{"compound": "isolated Cu adatom on Cu-doped Ta(110) (25% substitution in the first layer)", "method": "transition-state theory on RPBE with r2SCAN+rVV10's prefactor", "remark": "not checked against measurements; the added element's arrangement is assumed", "hop frequency per pathway in the easiest direction at 25 °C [s⁻¹]": 1.9e+06, "hop frequency per pathway in the easiest direction at 100 °C [s⁻¹]": 3.2e+07, "hop frequency per pathway in the easiest direction at 250 °C [s⁻¹]": 8.2e+08, "hop frequency per pathway in the easiest direction at 400 °C [s⁻¹]": 5e+09}
{"compound": "H/θ-TaN(0001) (single adatom, clean Ta-terminated surface)", "method": "transition-state theory on rev-vdW-DF2", "remark": "the same calculation in r2SCAN+rVV10 missed its lab check on barriers", "hop frequency per pathway in the easiest direction at 25 °C [s⁻¹]": 3.4e+07, "hop frequency per pathway in the easiest direction at 100 °C [s⁻¹]": 4.7e+08, "hop frequency per pathway in the easiest direction at 250 °C [s⁻¹]": 9.9e+09, "hop frequency per pathway in the easiest direction at 400 °C [s⁻¹]": 5.5e+10}
{"compound": "single Ru adatom on 1 ML pseudomorphic Ag/W(110)", "method": "transition-state theory on r2SCAN+rVV10", "remark": "not checked against measurements; the clean slab's structure differs between functionals; the added element's arrangement is assumed", "hop frequency per pathway in the easiest direction at 25 °C [s⁻¹]": 4.3e+07, "hop frequency per pathway in the easiest direction at 100 °C [s⁻¹]": 3.8e+08, "hop frequency per pathway in the easiest direction at 250 °C [s⁻¹]": 4.6e+09, "hop frequency per pathway in the easiest direction at 400 °C [s⁻¹]": 1.8e+10}
{"compound": "isolated Ru adatom on Mo(110) whose top layer contains Pd at a fraction of 1/4", "method": "transition-state theory on RPBE with r2SCAN+rVV10's prefactor", "remark": "not checked against measurements; the added element's arrangement is assumed", "hop frequency per pathway in the easiest direction at 25 °C [s⁻¹]": 5.3e-09, "hop frequency per pathway in the easiest direction at 100 °C [s⁻¹]": 7.2e-05, "hop frequency per pathway in the easiest direction at 250 °C [s⁻¹]": 3.7, "hop frequency per pathway in the easiest direction at 400 °C [s⁻¹]": 1500}
{"compound": "Cu_1 on Ru(0001)", "method": "transition-state theory on RPBE with r2SCAN+rVV10's prefactor", "remark": "the same calculation in r2SCAN+rVV10 missed its lab check on barriers; only a scale, as the barrier is under 3 kT", "hop frequency per pathway in the easiest direction at 250 °C [s⁻¹]": 2.1e+11, "hop frequency per pathway in the easiest direction at 400 °C [s⁻¹]": 3.5e+11}
{"compound": "single Pt adatom on a (1×1) Pt monolayer on Ir(111)", "method": "transition-state theory on RPBE with r2SCAN+rVV10's prefactor", "remark": "not checked against measurements; the added element's arrangement is assumed", "hop frequency per pathway in the easiest direction at 25 °C [s⁻¹]": 2e+08, "hop frequency per pathway in the easiest direction at 100 °C [s⁻¹]": 1.3e+09, "hop frequency per pathway in the easiest direction at 250 °C [s⁻¹]": 9.9e+09, "hop frequency per pathway in the easiest direction at 400 °C [s⁻¹]": 3.1e+10}
{"compound": "single Ni adatom on Ni(111) under 1.5% biaxial compressive strain", "method": "transition-state theory on RPBE", "remark": "not checked against measurements", "hop frequency per pathway in the easiest direction at 25 °C [s⁻¹]": 6.6e+10}
{"compound": "single Pb atom adsorbed on monolayer MoS2", "method": "transition-state theory on rev-vdW-DF2", "remark": "the same calculation in r2SCAN+rVV10 missed its lab check on barriers; the prefactor is assumed, and may be tenfold off", "hop frequency per pathway in the easiest direction at 25 °C [s⁻¹]": 4.4e+10, "hop frequency per pathway in the easiest direction at 100 °C [s⁻¹]": 1.5e+11}
{"compound": "single Cu adatom on Cu(111) with a 3:1 Cu:Ir mixed surface layer", "method": "transition-state theory on r2SCAN+rVV10", "remark": "not checked against measurements; the added element's arrangement is assumed", "hop frequency per pathway in the easiest direction at 25 °C [s⁻¹]": 3.2e+07, "hop frequency per pathway in the easiest direction at 100 °C [s⁻¹]": 3.1e+08, "hop frequency per pathway in the easiest direction at 250 °C [s⁻¹]": 4.1e+09, "hop frequency per pathway in the easiest direction at 400 °C [s⁻¹]": 1.7e+10}
{"compound": "one adsorbed Ru atom on the bare (110) surface of RuAl", "method": "transition-state theory on r2SCAN+rVV10 with rev-vdW-DF2's prefactor", "remark": "this method missed its lab check on barriers; functionals disagree on its spin; the slab's magnetism may be an artefact", "hop frequency per pathway in the easiest direction at 25 °C [s⁻¹]": 0.47, "hop frequency per pathway in the easiest direction at 100 °C [s⁻¹]": 170, "hop frequency per pathway in the easiest direction at 250 °C [s⁻¹]": 130000, "hop frequency per pathway in the easiest direction at 400 °C [s⁻¹]": 5.3e+06}
{"compound": "a single Au adatom on Ag(111)", "method": "transition-state theory on RPBE with r2SCAN+rVV10's prefactor", "remark": "the same calculation in r2SCAN+rVV10 missed its lab check on barriers; only a scale, as the barrier is under 3 kT", "hop frequency per pathway in the easiest direction at 100 °C [s⁻¹]": 1.1e+11, "hop frequency per pathway in the easiest direction at 250 °C [s⁻¹]": 2.1e+11, "hop frequency per pathway in the easiest direction at 400 °C [s⁻¹]": 3.1e+11}
{"compound": "a single Co adatom on TiN(111), with a full layer of O in the places of the next N", "method": "transition-state theory on RPBE with r2SCAN+rVV10's prefactor", "remark": "the same calculation in r2SCAN+rVV10 missed its lab check on barriers; an idealized termination", "hop frequency per pathway in the easiest direction at 25 °C [s⁻¹]": 4.7e+06, "hop frequency per pathway in the easiest direction at 100 °C [s⁻¹]": 7.2e+07, "hop frequency per pathway in the easiest direction at 250 °C [s⁻¹]": 1.6e+09, "hop frequency per pathway in the easiest direction at 400 °C [s⁻¹]": 9e+09}